Simulation summary

| crystal | space group | system | method | result |
|---|---|---|---|---|
| BaScTe3 | C2/m | - | HSE06 hybrid DFT | calculated smallest direct gap 1.765 eV; hole mass (harmonic mean over directions) 0.930 m_e |
| Al₂Se₃ | - | (110)-cut slab, t ≈ 7 Å, outermost Se atoms replaced with S | HSE06 hybrid DFT | calculated smallest direct gap 3.440 eV |
| CoCl₃ | R3̄ | 2D slab, 1-layer slab | r2SCAN meta-GGA | calculated smallest direct gap 1.869 eV |
| ordered W₀.₅Mo₀.₅SeTe | Cm | - | optB88-vdW | calculated smallest direct gap 1.025 eV |
| ordered Sc₀.₂₅In₀.₅Al₀.₂₅N(100) surface | I4̄ | 4.8 Å thick | MS0 | calculated smallest direct gap 0.987 eV |
| ordered Ga₀.₆Al₀.₄P | C2 | - | HISS | calculated smallest direct gap 3.167 eV |
| Ge₆SiC(010) surface | Cm | 3.8 Å thick | optB88-vdW | calculated smallest direct gap 0.841 eV |
| HfZn₂O₄(010) surface | Pbam | 14.4 Å thick | GGA-PBEsol | calculated smallest direct gap 2.726 eV |